We ran r2SCAN+U+rVV10 on tetragonal Br7 Cr2 Cs3 (I4/mmm, no. 139) and found that its E_f is -1.5 eV/atom. When rhombohedral Mg4 Ni3 Rh1 (R3̄m, no. 166) is calculated with r²SCAN, the E_f is -0.2 eV/atom. When trigonal Mg12 Sn7 Sr2 (P3̄, no. 147) is calculated with r²SCAN, the E_f is -0.4 eV/atom. We ran r²SCAN on Rb2Zn(SeO3)2 (R-3m) and found that its E_f is -1.4 eV/atom. When Ag3SiS4 (I-42m) is calculated with r²SCAN, the E_f is -0.4 eV/atom. When monoclinic Au2 F8 Li1 (C2/m, no. 12) is calculated with r2SCAN+rVV10, the E_f is -1.5 eV/atom. When tetragonal Ga3 Rh1 Ti12 (P4/mmm, no. 123) is calculated with r²SCAN, the E_f is -0.3 eV/atom. We ran r²SCAN on Y2Pd2Sn (C2/c) and found that its E_f is -0.9 eV/atom. When FeI2Br (Imm2) is calculated with r2SCAN+U+rVV10, the E_f is -0.3 eV/atom. We ran r²SCAN on monoclinic Se8 V1 Zr4 (C2/m, no. 12) and found that its E_f is -1.5 eV/atom. When δ-elemental gallium (R3̄m, no. 166) is calculated with r²SCAN, the E_f is 0.1 eV/atom. When triclinic C₁₆H₂₈Cl₆MnN₄ (P1̄, no. 2) is calculated with r2SCAN+rVV10, the E_f is -0.4 eV/atom. When tetragonal As2 Cu1 Ga3 Te2 (P4̄m2, no. 115) is calculated with r2SCAN+rVV10, the E_f is -0.4 eV/atom. When RbAgGeF6 (P312) is calculated with r²SCAN, the E_f is -2.5 eV/atom. When monoclinic As1 Ru1 Sb1 (P2₁/c, no. 14) is calculated with r²SCAN, the E_f is -0.3 eV/atom. We ran r²SCAN on monoclinic F7 Y1 Zr1 (P2₁, no. 4) and found that its E_f is -4.2 eV/atom. We ran r²SCAN on orthorhombic Cr2 Mn1 Si1 (Immm, no. 71) and found that its E_f is -0.1 eV/atom. We ran r2SCAN+rVV10 on C4H12BrP (P63mc) and found that its E_f is -0.3 eV/atom. When rhombohedral CsCmTe₂ (R3̄m, no. 166) is calculated with r2SCAN+rVV10, the E_f is -1.6 eV/atom. When monoclinic ordered Sn₀.₅Ge₀.₅F₃ (C2/c, no. 15) is calculated with r²SCAN, the E_f is -2.6 eV/atom. When orthorhombic Cu4 Ge2 Si2 Y3 (Immm, no. 71) is calculated with r²SCAN, the E_f is -0.7 eV/atom. We ran r2SCAN+rVV10 on rhombohedral Bi1 Cs1 Se2 (R3̄m, no. 166) and found that its E_f is -0.9 eV/atom. When hexagonal Cd1 Pd1 Pr1 (P6̄2m, no. 189) is calculated with r²SCAN, the E_f is -0.7 eV/atom. When orthorhombic Al5 Ba1 Ir2 (Immm, no. 71) is calculated with r²SCAN, the E_f is -0.7 eV/atom.